DFT results

| crystal | symmetry | case | theory | electron affinity [eV] |
|---|---|---|---|---|
| B2CS | I-42d | (110) surface, 5.8 Å film | DFT (PBEsol) | 4.37 |